Simulation summary

We ran SevenNet-l3i5 (machine-learned potential) on trigonal Zn2Au2Ba3As4 (P-3m1, No. 164) (+1.5% [1-100] uniaxial strain) (remark: without LO-TO splitting) and found that its highest phonon wavenumber at q = 0 (without LO–TO splitting) is 168 cm^-1.
When Ga3AsSb2 (P3m1) is calculated with PBEsol, the D(E) averaged from about 0.2 eV below to about 0.2 eV above EF is 0.040 states/eV per atom.
We ran r2SCAN+D3(BJ)+SOC on AlBAs2 (Pmn21) and found that its enthalpy of formation is -0.15 eV atom⁻¹.
When PdNiGe (P4/nmm) (+1.5% uniaxial strain along [110], other dimensions held) is calculated with TASK, the D(E) averaged from about 0.2 eV below to about 0.2 eV above EF is 0.157 states/eV per atom.